crystal	symmetry	case	functional	remark	loss of lattice thermal conductivity (LTC) at room temperature [%]	extra thermal resistivity at room temperature [m K/kW]
3C-SiC	F-43m	Pt on Si's site, charge +1, 1 unpaired electron, no free-carrier scattering, 1e20 defects/cm³	r²SCAN + T-matrix and Boltzmann transport	this method missed its lab check on dopants that give free carriers; the defect's scattering is probably a little low; leaves out scattering by the defect's spin or reorientation; rough, as its electronic state depends on the k-points; sensitive to a small gap between the defect's levels	82	9.2
gallium(III) arsenide	-	interstitial Pt, neutral point defects, number density 1·10²⁰ cm⁻³	r²SCAN + T-matrix and Boltzmann transport	this method missed its lab check; rough, as an atom is too loosely held to be harmonic	62	38